DFT results

When cubic spinel germanium nitride (at 600 K) is calculated with r²SCAN, the cubic forces at classical thermal displacements percent of harmonic is 16, the four phonon percent of heat carrying phonons scattering is 5 and the tunnelling percent of conductivity is 3.
We ran r²SCAN on Ca$_{3}$GeO in Pnma (at 600 K) and found that its cubic forces at classical thermal displacements percent of harmonic is 21, its four phonon percent of heat carrying phonons scattering is 24 and its tunnelling percent of conductivity is 30.
When BaSi7P10 in P1 (at 300 K) is calculated with r²SCAN, the cubic forces at classical thermal displacements percent of harmonic is 15, the four phonon percent of heat carrying phonons scattering is 5 and the tunnelling percent of conductivity is 3.
When Ba$_{2}$MgGa$_{2}$P$_{4}$ in C2/m (at 300 K) is calculated with r²SCAN, the cubic forces at classical thermal displacements percent of harmonic is 20, the four phonon percent of heat carrying phonons scattering is 21 and the tunnelling percent of conductivity is 10.